SevenNet-l3i5+D3(BJ) (machine-learned potential) run on rhombohedral ordered Ga₀.₈Al₀.₂Sb (R3m) finished: shear modulus (Hill average) = 16.48 GPa, Young's modulus (Hill average) = 43.94 GPa, elastic constant C11 = 67.92 GPa, elastic constant C12 = 32.57 GPa, elastic constant C13 = 30.11 GPa, elastic constant C33 = 73.07 GPa
PET-MAD-S 1.6 (machine-learned potential) run on CdHg4STe4 (Cm) finished: shear modulus (Hill average) = 12.67 GPa, Young's modulus (Hill average) = 34.42 GPa, highest zone-centre vibration of the computed cell = 231.3 cm⁻¹, energy of mixing from Hg5STe4 and Cd5STe4 in the Imm2 structure = 8.378 meV/atom, Poisson's ratio (Hill average) = 0.359, longitudinal speed of sound in a polycrystal = 2.816 km/s
PET-OMAD-S (machine-learned potential) run on orthorhombic TiNbSi₄ (titanium niobium silicide) (Amm2) finished: shear modulus (Hill average) = 90.43 GPa, Young's modulus (Hill average) = 224.3 GPa
PET-OMAD-S+D3(BJ) (machine-learned potential) run on BiSbSTe2 (C2/m) finished: shear modulus (Hill average) = 21.22 GPa, Young's modulus (Hill average) = 54.69 GPa, Poisson's ratio (Hill average) = 0.289, longitudinal speed of sound in a polycrystal = 3.167 km/s, transverse speed of sound in a polycrystal = 1.726 km/s, elastic Debye temperature = 186.9 K